DFT results

Task: estimate the B3LYP-D4/C-PCM result for the second transition state in the aqueous cleavage of the Si-N bond of Si(OSiH3)(NH2)2-NHSiH3 (a cluster model of silicon oxynitride) by H2PO4⁻ (3 further explicit waters, etchant at 1 mol/L, associative path; at this point: H transfer).
Answer: Si-N distance (bond to the leaving group) 1.876 Å and magnitude of the imaginary frequency 746 cm-1

Q: What does B3LYP-D4/C-PCM give for the second transition state in the aqueous cleavage of the Si-N bond of Si(CH3)(NH2)2-NHSiH3 (a cluster model of SiCN) by two HF (3 further explicit waters, etchant at 1 mol/L, its parts already together, associative path; at this point: 2 H transfers)?
A: The Si-N distance (bond to the leaving group) is 1.738 Å and the magnitude of the imaginary frequency is 184 cm-1.

Task: estimate the B3LYP-D4/C-PCM result for the third intermediate (INT3) in the aqueous cleavage of the Si-N bond of SiF3-NHSiF3, a silicon nitride cluster model, by the HF2⁻ anion (3 further explicit waters, etchant at 1 mol/L, associative path; at this point: adduct).
Answer: Si-N distance (bond to the leaving group) 1.803 Å, Si-O distance (new bond) 1.954 Å and angle between the new bond and the bond to the leaving group 88 degrees

Q: What does B3LYP-D4/C-PCM give for the second intermediate in the aqueous cleavage of the Si-N bond of Si(NHSiH3)(NH2)2-NH2 (a cluster model of silicon nitride) by HF with HCl (3 further explicit waters, etchant at 1 mol/L, its parts already together, associative path; at this point: adduct)?
A: The Si-N distance (bond to the leaving group) is 1.696 Å, the Si-O distance (new bond) is 1.867 Å and the angle between the new bond and the bond to the leaving group is 90 degrees.

Q: What does ωB97X-D3(BJ) give for the transition state of the gas-phase ligand exchange Cu(iPr-amd) + SiH2Cl2 → CuH + SiHCl2N(C(CH3)(NCH(CH3)2))(CH(CH3)2) (singlet path; iPr-amd: N,N'-diisopropylacetamidinate)?
A: The Si-N distance (forming bond) is 2.54 Å and the Si-N Mayer bond order (forming bond) is 0.25.

Q: What does B3LYP-D4/C-PCM give for the fourth intermediate in the aqueous cleavage of the Si-N bond of Si(NH2)(OH)2-NHSiH3 (a cluster model of silicon nitride) by water (helped by NH3) (3 further explicit waters, etchant at 1 mol/L, associative path; at this point: adduct)?
A: The Si-N distance (bond to the leaving group) is 2.124 Å.

Q: What does B3LYP-D4/C-PCM give for the second intermediate in the aqueous cleavage of the Si-N bond of SiF3-N(CH3)SiH3 (a cluster model of SiCN) by water (helped by H3PO4) (3 further explicit waters, etchant at 1 mol/L, associative path; at this point: adduct)?
A: The Si-N distance (bond to the leaving group) is 1.935 Å, the Si-O distance (new bond) is 1.662 Å and the angle between the new bond and the bond to the leaving group is 86 degrees.

Task: estimate the B3LYP-D4/C-PCM result for the intermediate in the aqueous cleavage of the Si-N bond of Si(OH)3-NHSiH3 (a cluster model of silicon nitride) by acid hydrolysis with H3O⁺ (no further explicit waters, etchant at 1 mol/L, associative path; at this point: adduct).
Answer: Si-N distance (bond to the leaving group) 1.890 Å

Task: estimate the B3LYP-D4/C-PCM result for the first intermediate in the aqueous cleavage of the Si-N bond of Si(NHSiH3)(NH2)2-NH2 (a cluster model of silicon nitride) by acid hydrolysis with H3O⁺ (3 further explicit waters, etchant at 1 mol/L, associative path; at this point: adduct).
Answer: Si-N distance (bond to the leaving group) 1.716 Å and angle between the new bond and the bond to the leaving group 88 degrees

Task: estimate the B3LYP-D4/C-PCM result for the second transition state of water-phase Si-N scission in the silicon nitride model Si(OH)3-NHSi(OH)3 by a HF2⁻/NH4⁺ etchant (3 further explicit waters, etchant at 1 mol/L, its parts already together, associative path; at this point: H transfer).
Answer: Si-N distance (bond to the leaving group) 1.812 Å and magnitude of the imaginary frequency 816 cm-1

Q: What does B3LYP-D4/C-PCM give for the second intermediate in the aqueous cleavage of the Si-N bond of SiF3-NHBH2 (a cluster model of SiBN) by F⁻ (3 further explicit waters, etchant at 1 mol/L, associative path; at this point: adduct)?
A: The Si-N distance (bond to the leaving group) is 1.803 Å, the Si-O distance (new bond) is 1.976 Å and the angle between the new bond and the bond to the leaving group is 179 degrees.

Q: What does B3LYP-D4/C-PCM give for the second intermediate in the aqueous cleavage of the Si-N bond of SiCl(OH)2-NHSiH3 (a cluster model of nitride with leftover Cl) by OH⁻ with N(CH3)4⁺ (3 further explicit waters, etchant at 1 mol/L, its parts already together, associative path; at this point: adduct)?
A: The Si-N distance (bond to the leaving group) is 1.989 Å.

Task: estimate the ωB97X-D3(BJ) result for the gas-phase reaction Si(CH3)(NH2)3 + NH3 → Si(NH2)4 + CH4.
Answer: Si-N distance (new bond in the first product) 1.72 Å, Si-N Mayer bond order (new bond in the first product) 1.18, Hirshfeld charge on the Si in the first product 0.46 e, H-C distance (new bond in the second product) 1.10 Å and H-C Mayer bond order (new bond in the second product) 1.00

Q: What does B3LYP-D4/C-PCM give for the second TS in the F⁻ cleavage of the Si-N bond of Si(NH2)3-NH2 in water (cluster model of Si₃N₄) (6 further explicit waters, etchant at 1 mol/L, associative path; at this point: H transfer)?
A: The Si-N distance (bond to the leaving group) is 1.889 Å and the magnitude of the imaginary frequency is 774 cm-1.

Q: What does B3LYP-D4/C-PCM give for the fourth transition state in the aqueous cleavage of the Si-N bond of SiCl(OH)2-NHSiH3 (a cluster model of nitride with leftover Cl) by HO2⁻ (keeping its O-O bond) (3 further explicit waters, etchant at 1 mol/L, associative path; at this point: Si-N breaks)?
A: The Si-N distance (bond to the leaving group) is 2.416 Å and the magnitude of the imaginary frequency is 181 cm-1.

Q: What does B3LYP-D4/C-PCM give for the first intermediate in the aqueous cleavage of the Si-N bond of SiCl(OH)2-NHSiH3 (a cluster model of nitride with leftover Cl) by H2F3⁻ (3 further explicit waters, etchant at 1 mol/L, associative path; at this point: adduct)?
A: The Si-N distance (bond to the leaving group) is 1.713 Å, the Si-F distance (new bond) is 1.703 Å and the angle between the new bond and the bond to the leaving group is 94 degrees.

Task: estimate the B3LYP-D4/C-PCM result for the first intermediate of aqueous Si-N bond scission by acid hydrolysis with H3O⁺ in Si(NHSiH3)(OH)2-NHSiH3, a cluster representing silicon nitride (3 further explicit waters, etchant at 1 mol/L, associative path; at this point: adduct).
Answer: Si-N distance (bond to the leaving group) 1.960 Å

Q: What does B3LYP-D4/C-PCM give for the second intermediate minimum on the reaction profile for Si–N scission by HF2⁻ in the water-solvated silicon nitride model cluster SiF3-NHSiH3 (4 further explicit waters, etchant at 1 mol/L, associative path; at this point: adduct)?
A: The Si-N distance (bond to the leaving group) is 1.815 Å.

Task: estimate the B3LYP-D4/C-PCM result for the intermediate in the aqueous cleavage of the Si-N bond of Si(OH)3-NHSi(OH)3 (a cluster model of silicon nitride) by HF with H3PO4 (3 further explicit waters, etchant at 1 mol/L, its parts already together, associative path; at this point: adduct).
Answer: Si-N distance (bond to the leaving group) 2.028 Å, Si-F distance (new bond) 1.747 Å and angle between the new bond and the bond to the leaving group 174 degrees

Task: estimate the B3LYP-D4/C-PCM result for the fourth transition state in the aqueous cleavage of the Si-N bond of SiF3-N(SiH3)2 (a cluster model of silicon nitride) by water (2 further explicit waters, in pure water, associative path; at this point: 2 H transfers).
Answer: Si-N distance (bond to the leaving group) 1.816 Å and magnitude of the imaginary frequency 1006 cm-1

Task: estimate the B3LYP-D4/C-PCM result for the third transition state in the aqueous cleavage of the Si-N bond of Si(NH2)(OH)2-N(SiH3)2 (a cluster model of silicon nitride) by F⁻ with NH4⁺ (3 further explicit waters, etchant at 1 mol/L, its parts already together, associative path; at this point: H transfer).
Answer: Si-N distance (bond to the leaving group) 1.945 Å and magnitude of the imaginary frequency 1138 cm-1

Q: What does B3LYP-D4/C-PCM give for TS1 for Si–N bond cleavage in SiF3-N(CH3)2 (SiCN cluster model) by aqueous HF2⁻ (3 further explicit waters, etchant at 1 mol/L, associative path; at this point: Si-F forms and H transfer)?
A: The Si-N distance (bond to the leaving group) is 1.678 Å, the magnitude of the imaginary frequency is 149 cm-1, the Si-F distance (forming bond) is 2.314 Å and the angle between the forming bond and the bond to the leaving group is 87 degrees.

Task: estimate the ωB97X-D3(BJ) result for the transition state of the gas-phase reaction Mo(N(CH3)2)4 + Si(NH2)4 → Mo(N(CH3)2)3(NH2) + Si(NH2)3(N(CH3)2) (singlet path, step 1 of 2; second reactant: a molecular model of an amino group; surface modeled: silicon nitride).
Answer: Si-N distance (bond that the reaction forms) 2.89 Å and Si-N Mayer bond order (bond that the reaction forms) 0.04

Task: estimate the B3LYP-D4/C-PCM result for Si(CH3)2(NH2)-NHSiH3 + HF2⁻ + NH4⁺ in water, first intermediate of Si-N bond cleavage (cluster model of SiCN) (3 further explicit waters, etchant at 1 mol/L, its parts already together, associative path; at this point: adduct).
Answer: Si-N distance (bond to the leaving group) 1.761 Å, Si-F distance (new bond) 1.756 Å and angle between the new bond and the bond to the leaving group 89 degrees